Simulation summary

Formula & Space group & Case & Method & Remark & Result \\
\hline
Nb3B4 & C2/m & substitutional Cl impurity at the B site (Cl_{B}) (9-fold site), 1/20 substitution & r2SCAN+rVV10 & - & density of states within about 0.4 eV of the Fermi level 0.307 states/eV per atom \\
Ba2Ag3ZnAl4 & P-4m2 & neutral Zn on the Al site (Zn_{Al}) (site 2 of 3), 40-atom supercell, referenced to the pure elements & PET-OMat-S (machine-learned potential) & - & formation energy 0.1 eV \\
Zr2Mo2C3(11-20) & R3m & film thickness 7.9 Å & vdW-DF3-opt1 & - & density of states within about 0.2 eV of the Fermi level 0.678 states/eV per atom \\
Nb3In & P4/mmm & - & GGA-PBEsol & - & density of states within about 0.4 eV of the Fermi level 0.654 states/eV per atom \\
MgScPd4Sn2 & R-3m & - & r2SCAN+SOC & - & calculated band gap 0.0 eV \\
La2Pd3CuAl4 & P-4m2 & - & HSE & - & density of states within about 0.4 eV of the Fermi level 0.564 states/eV per atom \\
HfSiC2 & P63mc & Al substituting for Si (site 1 of 2), 8.33% Al & r²SCAN & doubtful: the k-mesh, or the interpolation on it, may be too coarse & net spin moment of the cell 0.374 μB; largest spin moment on one atom 0.027 μB \\
Hf3S4Se2 & P31m & sheet, 2 layers & HSE06+D3 & - & calculated smallest direct gap 2.386 eV \\
CoAgCu(001) & C2/m & film thickness 13.5 Å & HSEsol & doubtful: the cells may be in different spin or electronic states, so their differences needn't come from the stated change & net magnetic moment 0.7 μB/atom \\
Ir2Ni3(10-11) & R-3m & film thickness 9.1 Å & r²SCAN & - & surface energy 2.6 J/m2 \\
CdAs2(001) & P41212 & film thickness 20.6 Å & TASK & - & ionization energy 4.6 eV \\
ordered GaP0.5Sb0.5(010) & C2/m & film thickness 7.3 Å & HISS & doubtful & density of states within about 0.2 eV of the Fermi level 0.302 states/eV per atom \\
SrLa4Pt4(100) & I4/m & film thickness 4.8 Å & HSE & - & calculated band gap 0.0 eV \\
Ti3MoPt & Cmcm & - & GGA-PBEsol & - & bulk modulus 186 GPa \\
HfTa2N & P4/nmm & - & PET-OMAD-S (machine-learned potential) & - & lowest optical phonon at the zone centre (negative if imaginary) 69.73 cm⁻¹ \\
Sr2SnGe2 & P4/mbm & neutral Sr self-interstitial (Sr_{i}), 30-atom simulation cell & HSE & doubtful: the cell's symmetry or starting geometry may have kept it from a lower structure & density of states within about 0.4 eV of the Fermi level 0.317 states/eV per atom \\